Calculated properties

| crystal | space group | system | method | remark | substitutional energy [eV] |
|---|---|---|---|---|---|
| gold(I) bromide | Fddd | Se_Br, +2% biaxial strain in the (110) plane, 1/16 doping | r²SCAN | doubtful: it includes the strain energy of another functional's geometry | 0.89 |